First-principles data

Compound & Case & Theory & Remark & Result \\
\hline
amorphous indium-zinc oxide (1:3 In:Zn) & O atom (neighbours Zn at 1.95 Å (which has 4 O), In at 2.09 Å (5 O), In at 2.16 Å (6 O), In at 2.32 Å (6 O)), defect-free, melt-quenched sample 7, broadened by 1 eV, energy scale aligned to the experimental peak of ZnO & r²SCAN with half a core hole & not checked against measurements; a learned potential made the glass & oxygen K-edge photoabsorption cross section at peak 1 of 3 0.87 Mb; O K-edge absorption cross section at the 2nd of 3 peaks 0.82 Mb; absolute height of the 3rd of 3 oxygen K-edge absorption peaks 1.01 Mb \\
Rh(100) with adsorbed C2H6 & - & rev-vdW-DF2 & - & ΔZPVE on adsorption -0.02 eV; net Bader charge of the adsorbate 0.00 e; ΔΦ (after minus before adsorption) at one adsorbate per 1.16 nm² -0.35 eV; maximum harmonic vibrational wavenumber of the adsorbate 3017 cm-1 \\
uncovered AlN(10-10) & band of the C-H stretch of CH3 bonded to N (the 3rd highest in wavenumber of 6 such; one mode per cell) at the reacting site after the step Hf(NMe2)4 → Hf(NMe2)3* + NMe2*, cell area 0.9 nm² & r²SCAN+rVV10 & not checked against measurements; the product may have lower forms & out-of-plane IR intensity per cell 0.2 km/mol \\
Si(001)-supported HfO2/SiO2 containing La dopants & Si dangling bond (backed by two Si and one O) with added Cl (charge 0; 0.4 Å into the amorphous SiO2 from the Si/SiO2 interface at the channel's lower face; nearest its centre are Cl at 1.0 Å, Si at 1.0 Å and O at 2.2 Å) in a stack & PBEsol on HSE06 geometries & atoms' shifts narrowly missed their lab check; one small model of the interface & defect-induced Si 2p BE shift without final-state effects (mean of 2 atoms 4.9 Å from the defect center) -0.01 eV \\
Si dangling bond back-bonded to two O atoms and one Si atom near the SiO2/Si0.75Ge0.25(110) interface (Si0.75Ge0.25 strained to Si) & 1.4 Å into the amorphous SiO2 from interface 1, total charge 0, reaction: Si• + H2S → Si-SH + H & HISS & one path at one site in one model; the bonds that change differ from those named; the released atom ends up bonded, not free; an end point may not be fully relaxed; more than one step, with one saddle converged; not checked against measurements & reverse energy barrier 1.67 eV \\
CH2N* dissociation to CH2* + N* on the Ti5Si3(0001) surface exposing both Si and Ti & - & rev-vdW-DF2 & this method missed its lab check; the program warned about an electronic state & forward activation barrier from the adsorbed reactant 0.98 eV \\
c-Si & substitutional Se paired with a F interstitial, charge 0, spin 1/2, about Cs symmetry, nucleus: Se with 3 Si at 2.41 to 2.42 Å and 1 F at 2.50 Å, part of the defect, 2.42 Å from the atom with the most spin & DD-PBE0 on HSE06 geometries & probably depends on the cell's size; sensitive to the k-mesh; the isotropic part lacks core polarization & Fermi contact hyperfine parameter a of ⁷⁷Se 484 MHz; anisotropic ⁷⁷Se hyperfine coupling constant b (A∥ = a + 2b) 20.3 MHz \\
amorphous HfO2 with 6.7 OH per nm² & band of the Hf-O stretch of OH bonded to two Hf (mixed with the Hf-Cl stretch of Cl bonded to Hf; the lower in wavenumber of 2 such; one mode per cell) at the reacting site after the step O-HfCl3* + H2O → O-HfCl2(OH)* + HCl (earlier: HfCl4 binds at O-H and loses Cl as HCl), 1.2 nm² cell & r²SCAN+rVV10 & one small patch, and a learned potential made the glass; the product may have lower forms & mean internuclear distance r of the bonds taking part in the stretch 2.241 angstrom; k∥ (Cartesian, interatomic, along the bond) 2.9 eV/Å² \\
the reaction Al(CH3CH(CH2)CH3)3* → Al(CH3CH(CH2)CH3)2* + CH3CH(CH2)CH3* on Al/Ni-terminated NiAl(110) precovered with 1.8 CH3CH(CH2)CH3 per nm² & 1.64 nm² cell & harmonic transition-state theory on optB88-vdW//rev-vdW-DF2 & the same calculation in rev-vdW-DF2 missed its lab check on clean surfaces' barriers; may be too fast, as any rise to the separated fragments isn't counted & common logarithm of the reaction probability per surface collision from the gas phase at 300 °C, layer blocking not included 0.0 \\
lone Si ad-atom on W(211) & - & transition-state theory on PBEsol & the same calculation in r2SCAN+rVV10 missed its lab check on barriers; the prefactor is assumed, and may be tenfold off & surface exchange rate per path for the adatom at 25 °C 6.2e-27 s⁻¹; surface exchange rate per path for the adatom at 100 °C 4.1e-19 s⁻¹; surface exchange rate per path for the adatom at 250 °C 3.3e-10 s⁻¹; surface exchange rate per path for the adatom at 400 °C 2.9e-05 s⁻¹ \\
NH3* + Br* → NH2* + HBr* step on Sc/Si-terminated ScSi(010) in the c < a < b axis setting & - & optB88-vdW//rev-vdW-DF2 & not checked against measurements & surface reaction energy ΔE, each adsorbate in its own cell 1.85 eV \\
Sn on Ga's site with added F near the interface of amorphous SiO2 on amorphous InGaZnO4 (model 2) & 6.3 Å into the amorphous InGaZnO4 from interface 1 & r²SCAN & one site in one model; includes a wider rearrangement of the stack; not checked against measurements & E_bind (> 0 if bound) relative to interstitial F 7.0 Å into amorphous InGaZnO4, EF at VBM (a-InGaZnO4) 0.54 eV \\
clean (10-10) surface of GaN & surface Ga atom (bonded to 3 N, and to I of the adsorbate; level with the adsorbate-free surface's top heavy atom) beside reacted SiH2I2 (split into H2ISi (on Ga and N) and I (on Ga)), surface coverage 1.01 nm⁻² & HSE06 ΔSCF on r²SCAN+rVV10 geometries & its lab check passed, but had no case like this; other products may be lower & binding energy offset of the gallium 2p3/2 photoemission peak from the substrate's own peak 0.93 eV \\
a-InGaZnO (In:Ga:Zn = 4:1:1) & O atom (bonded to 3 In; 3.81 Å from the defect) at interstitial H (charge -1; as H on metal; nearest metals In at 1.8 Å, In at 2.1 Å, Zn at 3.0 Å, In at 3.1 Å and In at 3.4 Å) & r²SCAN & such values missed their lab check; a learned potential made the glass; usually not the lowest form at this charge & NQCC C_Q for ¹⁷O 3.41 MHz; ηQ 0.56 \\
bare (110) surface of RuO2 & ordered monolayer of the thiol C12H26S (R-SH → RS* + H*, R = dodecyl, H* on a surface anion), 2.55 molecules/nm², 1 per cell & rev-vdW-DF2 & not checked against measurements; r2SCAN+rVV10's magnetism here may be an artefact; without spin, though the layer may be magnetic & reaction energy per molecule relative to the uncoated surface and gas-phase molecules (negative = favorable) -3.24 eV; reaction energy per unit area relative to the uncoated surface and gas-phase molecules (negative = favorable) -8.3 eV/nm² \\
individual antimony atom on otherwise adsorbate-free W2N(001) with a tetragonal β-Mo2N-type lattice & - & rev-vdW-DF2 & the surface is metastable, as it has a lower form & shortest distance to an N atom at the transition state of the lowest-barrier hop 2.63 angstrom; transition-state height above the clean surface's topmost atom, for the lowest-barrier hop 2.05 angstrom; Bader charge at the saddle point for the most favorable hop -0.16 e; magnitude of the adatom's Hirshfeld magnetic moment (spin only) at the easiest hop's transition state 0.00 μB \\